Simulation summary

In-Ga-O in the amorphous phase (In:Ga at. ratio 1:5), O atom (bonded to 1 In and 2 Ga; 2.47 Å from the defect) at an O vacancy (charge +2; the missing O was bonded to 1 In and 2 Ga; nearest metals In at 2.3 Å, Ga at 2.5 Å, Ga at 2.9 Å, Ga at 3.1 Å and Ga at 3.3 Å) by HSE06 on r2SCAN geometries (remark: such values missed their lab check; a learned potential made the glass; includes a lasting rearrangement of the glass) -> electric quadrupole coupling constant C_Q of the O-17 nucleus 6.47 MHz
Ga-Zn-O in the amorphous phase (Ga:Zn at. ratio 2:1), O atom (of a hydroxyl; neighbours Ga at 1.90 Å (which has 4 O), Ga at 1.93 Å (4 O); H at 1.000 Å; 1.0 Å from the defect) at interstitial H (charge +1; as a hydroxyl; nearest metals Ga at 2.4 Å, Zn at 2.5 Å, Ga at 2.5 Å, Ga at 2.6 Å and Zn at 3.3 Å), broadening = 1 eV, energy calibrated to expt. ZnO peak by r2SCAN with half a core hole (remark: such values missed their lab check; a learned potential made the glass) -> O K-edge absorption onset at a cross section of 0.25 Mb 534.31 eV, O K-edge XAS centroid (528–548 eV) 540.55 eV, energy position of peak 1 of 3 in the O K-edge X-ray absorption near-edge structure 536.3 eV, O K-edge NEXAFS peak energy (2nd peak out of 3) 539.1 eV, energy of the 3rd of 3 peaks in the O K-edge XAS spectrum 540.2 eV
wurtzite AlN (space group No. 186), (v_Al + Si_Al) complex, charge 0, spin 1, about C1 symmetry, nucleus: N with 3 Al at 1.81 to 1.82 Å, 3.4 Å from the atom with the most spin by DD-PBE0 on HSE06 geometries -> isotropic hyperfine parameter A_iso of ¹⁴N 6.40 MHz, ¹⁴N anisotropic hyperfine constant b (A∥ = a + 2b) 3.69 MHz, e²Qq/h (¹⁴N) 0.68 MHz, ∫(ρ↑ − ρ↓) dV over the atom's Voronoi cell 0.152 electrons
ZrO₂ in the polar orthorhombic Pca2_1 structure with Mg replacing 3.12% of the cations and O vacancies on 1.56% (compensating) and 3.12% (uncompensated) of the O sites, zero stress, single Zr₃₁MgO₆₁ SQS, homogeneous polarization switching via Pbcm, O ions crossing the cation planes by PBEsol (remark: the same calculation in r2SCAN+rVV10 missed its lab check; real films switch at far lower fields) -> intrinsic coercive field for forward switching, from the steepest slope of the energy path 12.9 MV/cm, intrinsic coercive field from the maximum slope of the switching path, backward 12.5 MV/cm
decomposition of Si₃H₈* to SiH₃SiH₂* + SiH₃* on C54-structured TiSi₂(111) with Si termination and a precoverage of 4.4 CH₃CH(CH₃)O/nm², slab cell with a surface area of 1.36 nm² by r2SCAN+rVV10//rev-vdW-DF2 (remark: not checked against measurements; the surface itself rearranges; the layer rearranges into a lower form than its reference; an adsorbed state may be short-lived; it may split as it lands; the layer rearranges into a higher form than its reference, and a lower one may exist; the layer has a lower arrangement that the search missed; the search may have missed a lower arrangement of the layer) -> ΔEr (each adsorbed species calculated separately) 1.24 eV
sapphire (Al₂O₃), vacancy on the O sublattice, charge state +2 by HSE06 (partly with r2SCAN force constants) + T-matrix (remark: not checked against measurements; the defect's scattering is probably a little low; a charged defect's resonance can depend on the cell's size; a lower structure may have been missed; this charge state may not be the stable one) -> lowest resonance frequency in phonon scattering from the phase shifts, including broad resonances 8.8 THz
tetragonal KNbO₃(001) thin film (space group P4mm) with iron (001) top and bottom electrodes shorted together, KO-terminated film of 17 cation planes, bcc Fe electrodes coherently strained to the film, sharp interfaces, monodomain by HSE06 band edges on the r2SCAN+rVV10 line-up (remark: this method missed its lab check; sensitive to the k-mesh; carriers spilled into the film in r2SCAN+rVV10, so barriers and fields reflect a pinned band edge, not the interface) -> electron SBH at the interface on the tail side of the polarization vector 0.60 eV, EC − EF at the interface that the polarisation points towards -0.25 eV, hole barrier Φh at the interface with negative bound polarization charge 2.31 eV, φBp at the interface where P points from the film into the electrode 3.16 eV
α-cristobalite SiO₂(101) with OSiMe3 and OH coverages of 2.4 and 2.4 nm⁻², surface Si atom (bonded to O and 2 C, and to Si of the adsorbate; 1.4 Å below the adsorbate-free surface's top heavy atom) beside reacted SiH2 (turned into CH5Si (with CH3 from the slab, on Si)), surface coverage 0.61 nm⁻² by PBEsol ΔSCF on r2SCAN+rVV10 geometries (remark: its lab check passed, but had no case like this; one of several forms of this termination; other products may be lower) -> Si 2p3/2 BE (vs. E_vac of the adsorbate-free surface, one-point calibration to experiment) 105.45 eV, Si 2p3/2 CLS relative to the substrate component -2.14 eV